Simulation summary

α-quartz SiO2(10-10) with 7.6 vicinal silanols per nm², etch step (*O)3Si(OH) + HCl(g) → (*O)2SiCl(OH) + *OH (HCl breaking the Si-O back bond), simulation box with 1.31 nm² in-plane area; r2SCAN+rVV10; zero-point energy term ΔZPE in the reaction barrier from the adsorbed state 0.05 eV; change in zero-point energy from the separated reactants to the transition state 0.10 eV; zero-point energy correction to the adsorption energy prior to reaction 0.06 eV; ΔE_ZPE for forming the product from the separated reactants 0.12 eV